| Compound | Case | Theory | Remark | Selenium 3d5/2 core-electron binding energy shift (ΔCEBE) from Se bonded to 2 H in gaseous H2Se [eV] | Initial-state component of the Se 3d5/2 binding energy shift with respect to Se coordinated by 2 H atoms in gaseous H2Se [eV] | Final-state contribution to the Se 3d5/2 core-level shift relative to Se bonded to 2 H in gas-phase H2Se [eV] |
|---|---|---|---|---|---|---|
| α-cristobalite SiO2(101) with 4.9 Q³ silanols/nm² | Se atom (in C6H17HfN2Se; bonded to H and Hf; accepting an H bond from O) of the adsorbed product of the step O-Hf(NEtMe)3* + H2Se → O-Hf(NEtMe)2(SeH)* + HNEtMe (earlier: Hf(NEtMe)4 binds at O-H and loses NEtMe as HNEtMe), adsorption density 0.61 nm⁻² | r²SCAN ΔSCF on r²SCAN+rVV10 geometries | not checked against measurements; the product may have lower forms | -2.52 | -0.78 | -1.74 |